First-principles data

Crystal; Space group; Method; Result
rhombohedral Rb2SrGe4; R3m; HSE06; magnetization M 0.00 μB per atom
NaLuF4; P3; r2SCAN0; "theoretical smallest direct gap 11.19 eV; crystal density 6.64 g/cm3; energy above the lowest-energy combination of other phases -40 meV per atom"
monoclinic Na2MnO3; C2/m; PBE; "crystal density 3.86 g/cm3; energy above the lowest-energy combination of other phases -3 meV per atom; crystal binding energy relative to isolated atoms 4.29 eV/atom"
Mn2CrCl6; C2/m; r2SCAN+U; theoretical smallest direct gap 1.45 eV